Calculated properties

DD-PBE0 on HSE06 geometries predicts that a Si-for-Ga substitution paired with a Ga vacancy (SiGa–VGa) in zinc-blende GaAs [F4̄3m] (charge -1, spin 1/2, about C1 symmetry, nucleus: As with 4 Ga at 2.45 to 2.47 Å, 4.09 Å from the atom with the most spin) (remark: the isotropic part lacks core polarization) has an isotropic ⁷⁵As hyperfine coupling a of 13.8 MHz and an axial ⁷⁵As hyperfine coupling b (A∥ = a + 2b) of 13.4 MHz.